Simulation summary

* YCuS₂(011) slab (P2₁2₁2₁, #19), terminated by Cu over S, from the bulk band edges: HSE06 electron affinity 3.94 eV
* MgBeSi2P4 (I-4), (110) surface, ending in MgSiP2 over P, from the bulk band edges: r²SCAN electron affinity 3.74 eV
* BaNpO₂(PO₄)·H₂O(011) slab (P2₁/c, #14), terminated by H (out of OH) over O (out of OH), NpO₂ (out of NpO₂H), O, H (out of NpO₂H), H, H (out of OH), O (out of OH) and P, from the bulk band edges: r²SCAN electron affinity 2.97 eV
* BaIrSbO₆(101̄0) slab (P312, #149), terminated by half a layer of BaO₂ over Sb, from the bulk band edges: HSE06 electron affinity 3.90 eV